{"compound": "monoclinic InBY4Sb6", "space_group": "No. 8", "method": "MACE-MPA-0 (machine-learned potential)", "remark": "without LO-TO splitting", "highest optical phonon frequency at Γ [1/cm]": 413}
{"compound": "RhIr7", "space_group": "Fm-3m", "method": "DFT-r2SCAN", "lowest optical phonon frequency at Γ (imaginary shown as negative) [1/cm]": 110.9}
{"compound": "cubic Mg2NiCu", "space_group": "No. 225", "method": "EAM (force field)", "single-crystal elastic constant C11 [GPa]": 74.62, "single-crystal elastic constant C12 [GPa]": 82.81, "single-crystal elastic constant C44 [GPa]": 50.46}
{"compound": "tetragonal TaZnGaSi", "space_group": "No. 119", "method": "MACE-MPA-0 (machine-learned potential)", "isotropic shear modulus μ (Hill approximation) [GPa]": 73.24, "polycrystalline Young's modulus (Hill) [GPa]": 186.7, "single-crystal elastic constant C11 [GPa]": 243.6, "single-crystal elastic constant C12 [GPa]": 167.6, "single-crystal elastic constant C13 [GPa]": 62.57, "single-crystal elastic constant C33 [GPa]": 204.7}
{"compound": "tetragonal NbRh2Al3", "space_group": "No. 123", "system": "-2% equibiaxial strain in (001)", "method": "DFT-PBEsol", "DOS near EF (about ±0.2 eV) [states/eV per atom]": 0.411, "strain energy [meV/atom]": 10.41, "average in-plane stress (tensile positive) [GPa]": -5.528}
{"compound": "monoclinic Ca3Fe2CuO6", "space_group": "No. 12", "method": "DFT (LDA)", "net spin moment [μ_B/atom]": 0.49}
{"compound": "rhombohedral Mg5Ag", "space_group": "No. 155", "method": "DFT-HSE06", "DOS near EF (about ±0.2 eV) [states/eV per atom]": 0.243}
{"compound": "monoclinic Ag2HgSnSSe3", "space_group": "No. 8", "method": "DFT-PBEsol", "unit-cell parameter a [Å]": 8.330, "lattice constant b [Å]": 8.446, "lattice constant c [Å]": 7.294, "crystallographic density Dx [g/cm^3]": 6.319, "mean NN distance [Å]": 2.518, "lattice parameter β (conventional cell) [°]": 124.6}
{"compound": "cubic Cd4SO3", "space_group": "No. 215", "method": "PET-OMat-S (machine-learned potential)", "isotropic aggregate VS [km s⁻¹]": 1.707, "Debye characteristic temperature from elastic data [K]": 215.5}
{"compound": "cubic CoGaGe", "space_group": "No. 216", "method": "DFT-HSE06", "calculated E_gap [eV]": 0.00}
{"compound": "hexagonal Cd2MnSe3", "space_group": "No. 186", "system": "constrained to the Cd2MnS3 lattice", "method": "DFT-HSE06", "calculated E_gap [eV]": 1.62}
{"compound": "trigonal Sn2TaS3Te3", "space_group": "No. 156", "method": "DFT-r2SCAN", "DOS near EF (about ±0.2 eV) [states/eV per atom]": 0.535}
{"compound": "orthorhombic Ta3Mn3Ir3Al2Tl", "space_group": "No. 44", "method": "DFT-PBEsol", "lowest optical phonon frequency at Γ (imaginary shown as negative) [1/cm]": 85.11}
{"compound": "trigonal Pt9Al2In", "space_group": "No. 164", "method": "SCAN+rVV10", "cell volume per atom [Å3/atom]": 14.6}
{"compound": "TaNbMn", "space_group": "Imma", "method": "PET-OMat-S (machine-learned potential)", "isotropic shear modulus μ (Hill approximation) [GPa]": 73.16, "polycrystalline Young's modulus (Hill) [GPa]": 195.8, "Hill-averaged Poisson ratio": 0.338, "longitudinal wave speed cL in a polycrystal [km s⁻¹]": 5.151, "isotropic aggregate VS [km s⁻¹]": 2.547, "Debye characteristic temperature from elastic data [K]": 336.8}
{"compound": "rhombohedral HfSn2S6", "space_group": "No. 148", "method": "DFT (LDA)", "calculated direct band gap [eV]": 0.828}
{"compound": "hexagonal indium suboxide", "space_group": "No. 186", "system": "constrained to the Sc2O lattice", "method": "DFT-r2SCAN", "DOS near EF (about ±0.2 eV) [states/eV per atom]": 0.289}
{"compound": "monoclinic Sn2HfGeP4", "space_group": "No. 8", "method": "DFT-r2SCAN", "heat of formation [eV per atom]": -0.10}
{"compound": "orthorhombic RbSe", "space_group": "No. 71", "method": "r2SCAN+D3(BJ)", "calculated E_gap [eV]": 1.48}
{"compound": "MgHg4SeTe4", "space_group": "Imm2", "method": "PET-OMat-S (machine-learned potential)", "heat of formation [eV per atom]": -0.30}
{"compound": "MgY2S3", "space_group": "P-3m1", "method": "DFT-PBEsol", "DOS near EF (about ±0.2 eV) [states/eV per atom]": 0.275, "isotropic shear modulus μ (Hill approximation) [GPa]": 48.52, "polycrystalline Young's modulus (Hill) [GPa]": 123.4, "single-crystal elastic constant C11 [GPa]": 147.7, "single-crystal elastic constant C12 [GPa]": 51.29, "single-crystal elastic constant C13 [GPa]": 68.72}
{"compound": "rhombohedral NaAlSe2", "space_group": "No. 160", "method": "DFT-PBEsol", "lowest optical phonon frequency at Γ (imaginary shown as negative) [1/cm]": 110.2, "average ε∞": 6.515, "average κL at 300 K [W m⁻¹ K⁻¹]": 3.798, "phonon thermal conductivity perpendicular to the c-axis at 300 K [W m⁻¹ K⁻¹]": 4.762, "lattice thermal conductivity in the c direction at 300 K [W m⁻¹ K⁻¹]": 1.871, "average lattice thermal conductivity of the isotopically pure crystal at 300 K [W m⁻¹ K⁻¹]": 3.851}
{"compound": "Ba3CaTa2O9", "space_group": "P-3m1", "system": "+1.5% shear strain between [1-100] and [11-20]", "method": "DFT-PBEsol", "strain energy [meV/atom]": 0.820, "shear stress component [GPa]": 1.210}
{"compound": "BSb", "space_group": "P42/mnm", "method": "DFT-HSE06", "lowest optical phonon frequency at Γ (imaginary shown as negative) [1/cm]": 38.10}